DFT results

bixbyite In2O3 (Ia-3), Ga on In's site next to Zn on In's site, charge 0, spin 1/2, on the In site with 6 O at a mean 2.18 Å and the In site with 6 O at a mean 2.19 Å, about C1 symmetry, nucleus: In with 6 O at 2.13 to 2.27 Å, 4.83 Å from the atom with the most spin | DD-PBE0 on HSE06 geometries (remark: a lower, rearranged state exists; the isotropic part lacks core polarization) | ¹¹⁵In isotropic hyperfine constant: -27.7 MHz | ¹¹⁵In dipolar hyperfine coupling T (A∥ = A_iso + 2T): 1.22 MHz
zinc-blende InP (F-43m), Sn on In's site next to a vacancy of P, charge +1, spin 1/2, about Cs symmetry, nucleus: In with 4 P at 2.55 to 2.58 Å, 4.22 Å from the atom with the most spin, mean of 2 alike | DD-PBE0 on HSE06 geometries (remark: this charge is never the stable one; the isotropic part lacks core polarization) | ¹¹⁵In isotropic hyperfine constant: 85.3 MHz | ¹¹⁵In dipolar hyperfine coupling T (A∥ = A_iso + 2T): 5.19 MHz
monoclinic HfO2, (Li_i–In_Hf) defect complex, charge +1, spin 1/2, about C1 symmetry, nucleus: In with 7 O at 2.11 to 2.46 Å and 1 Li at 2.36 Å, part of the defect, 4.44 Å from the atom with the most spin | hybrid DFT (HSE06) (remark: the isotropic part lacks core polarization) | ¹¹⁵In isotropic hyperfine constant: -136 MHz | ¹¹⁵In dipolar hyperfine coupling T (A∥ = A_iso + 2T): 6.40 MHz